Simulation summary

formula  space group  method  result
orthorhombic CaCu2GeS4  I222, orthorhombic  TASK  conduction-band effective mass 0.80 m_0
tetragonal Nb4Mo  I4/m, tetragonal  DFT (r2SCAN)  density of states N(E) averaged over approximately EF ± 0.2 eV 1.123 states/eV per atom